crystal	space group	case	functional	total energy per atom referenced to zero strain [meV atom⁻¹]	mean in-plane stress σ∥ (positive = tensile) [GPa]
Ni2Pd6Fe	Fmmm	(001) in-plane biaxial strain of -1.2%	EAM (force field)	1.951	-1.970